Formula & System & Functional & Shortest N–C bond [Å] & Longest N–C bond length [Å] & N-Hf bond distance [Å] & Vertical offset Δz from the highest non-H atom of the pre-adsorption surface [Å] \\
\hline
hydroxylated MgO(111), with 13.1 bridging OH per nm² & N atom (bonded to 2 C and Hf) of intact adsorbed Hf(NMe2)4, coverage 1.09 per nm² & r²SCAN+rVV10 & 1.44 & 1.45 & 2.08 & 4.8 \\